Calculated properties

At the DFT (PBEsol) level, Ge2BiSbSe6 (Cm) shows an energy of formation of -0.23 eV per atom.

According to vdW-DF, Ge4Si7C (P3m1) (remark: doubtful: it includes the strain energy of another functional's geometry) has an energy of formation of 0.28 eV per atom.

At the DFT (r2SCAN) level, TiRu3Al5 (Imm2) shows an energy of formation of -0.37 eV per atom.

According to PET-OMAD-S (machine-learned potential), In2SnTe (Pmn21) has an energy of formation of -0.08 eV per atom.

At the DFT (r2SCAN) level, CoCuAgAl3 (I4/mmm) shows an energy of formation of -0.24 eV per atom.

According to DFT (PBEsol), In4GaScP6 (Pmm2) has an energy of formation of -0.33 eV per atom.

At the hybrid DFT (HSE06) level, Fe9Al2Zn (P-3m1) (remark: doubtful) shows an energy of formation of -0.09 eV per atom.

At the DFT (PBEsol) level, Hf2TaFe4Ge4 (Immm) shows an energy of formation of -0.41 eV per atom.

According to DFT (LDA), Li4IrAuIn2 (P-6m2) (remark: doubtful: it includes the strain energy of another functional's geometry) has an energy of formation of -0.25 eV per atom.

At the N12 level, PbSnTe2 (P-1) (P-1 order) (remark: doubtful: it includes the strain energy of another functional's geometry) shows an energy of formation of -0.26 eV per atom.

According to GAM, La4AsS7 (P-4m2) (remark: doubtful: it includes the strain energy of another functional's geometry) has an energy of formation of -1.36 eV per atom.

According to MACE-MPA-0 (machine-learned potential), In4Al2N5Sb (P3m1) (remark: doubtful: it includes the strain energy of another functional's geometry) has an energy of formation of -0.32 eV per atom.

At the MACE-MPA-0 (machine-learned potential) level, Y2Fe17 (R-3m) shows an energy of formation of -0.01 eV per atom.

At the DFT (r2SCAN) level, BaSe2Te (P-421m) shows an energy of formation of -1.25 eV per atom.

According to DFT (PBEsol), La5Sn4 (C2/m) has an energy of formation of -0.78 eV per atom.

According to hybrid DFT (HSE06), Ti6W5Rh (Immm) (remark: doubtful: it includes the strain energy of another functional's geometry) has an energy of formation of -0.05 eV per atom.

According to vdW-DF-cx, Ir4Zn3Si (I4/mmm) has an energy of formation of -0.44 eV per atom.

At the DFT (r2SCAN) level, Sc2TiSbO6 (R3) shows an energy of formation of -2.98 eV per atom.

According to SevenNet-0 (machine-learned potential), Cr3Au (Cmmm) (remark: not the ground state) has an energy of formation of 0.12 eV per atom.

At the MACE-MPA-0 (machine-learned potential) level, In3Ga4P6As (R3m) shows an energy of formation of -0.30 eV per atom.

At the DFT (PBEsol) level, PbHg2S3 (Cc) shows an energy of formation of -0.21 eV per atom.

According to PET-OMat-S (machine-learned potential), Cd3STe2 (P1) has an energy of formation of -0.40 eV per atom.

At the DFT (PBEsol) level, La2AgP2O (C2/m) shows an energy of formation of -1.74 eV per atom.

According to SevenNet-0 (machine-learned potential), Ba4Pt2AuZn (P-6m2) has an energy of formation of -0.74 eV per atom.